DFT results

| formula | functional | remark | 300 K min. thermal conductivity (Cahill-Pohl) [W/(m K)] | Cahill-Pohl lower limit to the thermal conductivity at high T [W/(m K)] | longitudinal elastic wave speed [km s⁻¹] | transverse speed of sound [km s⁻¹] |
|---|---|---|---|---|---|---|
| a-Si0.93Zr0.07O1.455N0.364 | r2SCAN+rVV10 | a learned potential made the glass; the cells have voids | 1.2 | 1.4 | 6.74 | 3.91 |
| amorphous 69.9ZnO–7.5In2O3–14GeO2–8.6SiO2 (mol%) | r2SCAN+rVV10 | a learned potential made the glass | 0.95 | 1.1 | 5.07 | 2.58 |
| amorphous In53Ga21Zn16Sn10 oxide | r2SCAN+rVV10 | a learned potential made the glass | 0.94 | 1.1 | 5.11 | 2.59 |
| a-Ge40Si27Se33 | r2SCAN+rVV10 | a learned potential made the glass; its conductivities tend to be high | 0.53 | 0.56 | 3.94 | 2.29 |